DFT results

Q: What does LAK on r2SCAN geometries give for a Ga atom (bonded to 4 O; 3.35 Å from the defect) at interstitial H (charge +1; as a hydroxyl; nearest metals Ga at 2.3 Å, Ga at 2.7 Å, In at 2.7 Å, Ga at 2.8 Å and Ga at 2.9 Å) in amorphous In-Ga-O with In:Ga = 1:2 (remark: such values missed their lab check; a learned potential made the glass; includes a lasting rearrangement of the glass)?
A: The gallium-71 quadrupolar coupling C_Q is -8.8 MHz.

Q: What does r²SCAN give for a Ga atom (bonded to 5 O at 1.81 to 2.27 Å) in amorphous In-Ga-O with In:Ga = 1:5 (sample 5, generated by quenching, no defect introduced) (remark: such values missed their lab check; a learned potential made the glass)?
A: The gallium-71 quadrupolar coupling C_Q is 23.7 MHz and the EFG asymmetry parameter η is 0.07.

Q: What does LAK on r2SCAN geometries give for a Ga atom (neighbours O at 1.91, 1.95, 1.97, 1.97, 1.99 and 2.32 Å; nearest metal Ga at 2.80 Å; 2.36 Å from the defect) at interstitial H (charge +1; as a hydroxyl; nearest metals Ga at 2.3 Å, Ga at 2.4 Å, Ga at 2.7 Å, Ga at 2.9 Å and Ga at 3.1 Å) in amorphous Ga-Zn-O with Ga:Zn = 5:1 (remark: such values missed their lab check; a learned potential made the glass)?
A: The gallium-71 quadrupolar coupling C_Q is 11.2 MHz and the EFG asymmetry parameter η is 0.04.

Q: What does r²SCAN give for a Ga atom (bonded to 4 O; 2.61 Å from the defect) at interstitial H (charge -1; as a hydroxyl; nearest metals Zn at 2.3 Å, Zn at 2.4 Å, Ga at 2.5 Å, Ga at 2.6 Å and Zn at 2.7 Å) in amorphous In-Ga-Zn oxide (In:Ga:Zn = 2:3:1) (remark: such values missed their lab check; a learned potential made the glass; metals trap two of the electrons, and in HSE06 such forms are almost never as stable as charge +1; the sign means little, as η is near 1)?
A: The gallium-71 quadrupolar coupling C_Q is 5.8 MHz and the EFG asymmetry parameter η is 0.93.

Task: estimate the HSE06 on r2SCAN geometries result for a Ga atom (bonded to 4 O; 2.30 Å from the defect) at interstitial H (charge +1; as a hydroxyl; nearest metals Ga at 2.3 Å, Ga at 2.6 Å, Ga at 2.7 Å, Ga at 3.1 Å and Ga at 3.3 Å) in amorphous Ga-Zn oxide (Ga:Zn = 2:1) (remark: such values missed their lab check; a learned potential made the glass; includes a lasting rearrangement of the glass).
Answer: gallium-71 quadrupolar coupling C_Q 18.6 MHz

Task: estimate the HSE06 on r2SCAN geometries result for a Ga atom (bonded to 4 O at 1.80 to 1.89 Å) in amorphous Ga-Zn-O with Ga:Zn = 1:1 (sample 4, generated by quenching, no defect introduced) (remark: such values missed their lab check; a learned potential made the glass).
Answer: gallium-71 quadrupolar coupling C_Q 19.6 MHz

Q: What does r²SCAN give for a Ga atom (bonded to 4 O at 1.84 to 1.90 Å) in amorphous Ga2O3 (defect-free, quenched sample 5) (remark: such values missed their lab check; a learned potential made the glass)?
A: The gallium-71 quadrupolar coupling C_Q is -21.2 MHz and the EFG asymmetry parameter η is 0.24.

Q: What does r²SCAN give for a Ga atom (bonded to 4 O at 1.79 to 1.91 Å) in amorphous oxide with a metal composition of In:Ga:Zn = 3:2:1 (sample 7, generated by quenching, no defect introduced) (remark: such values missed their lab check; a learned potential made the glass; the sign means little, as η is near 1)?
A: The gallium-71 quadrupolar coupling C_Q is 22.7 MHz and the EFG asymmetry parameter η is 1.

Q: What does HSE06 on r2SCAN geometries give for a Ga atom (bonded to 4 O at 1.78 to 1.90 Å) in amorphous oxide with a metal composition of In:Ga:Zn = 1:4:1 (sample 4, generated by quenching, no defect introduced) (remark: such values missed their lab check; a learned potential made the glass; the sign means little, as η is near 1)?
A: The gallium-71 quadrupolar coupling C_Q is -23.5 MHz.

Q: What does HSE06 on r2SCAN geometries give for a Ga atom (bonded to 4 O; 3.61 Å from the defect) at an O vacancy holding one H (charge -1; as H on metal; the missing O was bonded to 1 In and 3 Zn; nearest metals Zn at 1.7 Å, In at 1.8 Å, Zn at 2.2 Å, Zn at 2.5 Å and Zn at 3.5 Å) in amorphous oxide with a metal composition of In:Ga:Zn = 1:1:2 (remark: such values missed their lab check; a learned potential made the glass; it may ionize in a larger cell; metals trap two of the electrons, and in HSE06 such forms are almost never as stable as charge +1)?
A: The gallium-71 quadrupolar coupling C_Q is -17.2 MHz.

Task: estimate the LAK on r2SCAN geometries result for a Ga atom (bonded to 4 O; 2.90 Å from the defect) at an O vacancy holding two H (charge +2; as one H on metal and a hydroxyl; the missing O was bonded to 3 In and 1 Zn; nearest metals In at 2.1 Å, In at 2.1 Å, Zn at 2.5 Å, In at 2.6 Å and Zn at 3.2 Å) in amorphous oxide with a metal composition of In:Ga:Zn = 2:1:3 (remark: such values missed their lab check; a learned potential made the glass).
Answer: gallium-71 quadrupolar coupling C_Q 16.0 MHz

Q: What does r²SCAN give for a Ga atom (bonded to 4 O; 3.65 Å from the defect) at an O vacancy (charge 0; the missing O was bonded to 1 In, 1 Ga and 1 Zn; nearest metals Ga at 1.6 Å, Zn at 1.8 Å, In at 2.5 Å, Zn at 3.2 Å and Ga at 3.3 Å) in amorphous oxide with a metal composition of In:Ga:Zn = 1:2:1 (remark: such values missed their lab check; a learned potential made the glass)?
A: The gallium-71 quadrupolar coupling C_Q is -22.4 MHz and the EFG asymmetry parameter η is 0.68.

Task: estimate the r²SCAN result for a Ga atom (with a share of the trapped electrons; neighbours O at 1.90, 1.90 and 1.91 Å; nearest metal In at 2.76 Å; 1.7 Å from the defect) at an O vacancy holding one H (charge -1; as H on metal; the missing O was bonded to 1 In and 2 Ga; nearest metals Ga at 1.7 Å, Ga at 1.9 Å, In at 1.9 Å, In at 3.2 Å and In at 3.3 Å) in amorphous In-Ga oxide (In:Ga = 2:1) (remark: such values missed their lab check; a learned potential made the glass; it may ionize in a larger cell; metals trap two of the electrons, and in HSE06 such forms are almost never as stable as charge +1).
Answer: gallium-71 quadrupolar coupling C_Q 16.1 MHz and EFG asymmetry parameter η 0.75

Task: estimate the HSE06 on r2SCAN geometries result for a Ga atom (bonded to 5 O; 3.24 Å from the defect) at an O vacancy holding one H (charge -1; as H on metal; the missing O was bonded to 1 In and 2 Ga; nearest metals Ga at 1.7 Å, In at 2.0 Å, Ga at 3.0 Å, Ga at 3.5 Å and Ga at 3.5 Å) in amorphous In-Ga-O with In:Ga = 1:1 (remark: such values missed their lab check; a learned potential made the glass; it may ionize in a larger cell; metals trap two of the electrons, and in HSE06 such forms are almost never as stable as charge +1; includes a lasting rearrangement of the glass).
Answer: gallium-71 quadrupolar coupling C_Q 17.1 MHz

Task: estimate the HSE06 on r2SCAN geometries result for a Ga atom (bonded to 4 O; 3.92 Å from the defect) at an O vacancy (charge 0; the missing O was bonded to 3 In; nearest metals In at 1.6 Å, In at 2.2 Å, In at 2.6 Å, In at 2.8 Å and Ga at 3.0 Å) in amorphous In-Ga-O with In:Ga = 3:1 (remark: such values missed their lab check; a learned potential made the glass).
Answer: gallium-71 quadrupolar coupling C_Q 11.7 MHz

Task: estimate the r²SCAN result for a Ga atom (bonded to 4 O at 1.83 to 1.90 Å) in amorphous In-Ga-Zn oxide (In:Ga:Zn = 2:1:2) (defect-free, quenched sample 6) (remark: such values missed their lab check; a learned potential made the glass).
Answer: gallium-71 quadrupolar coupling C_Q 17.8 MHz and EFG asymmetry parameter η 0.64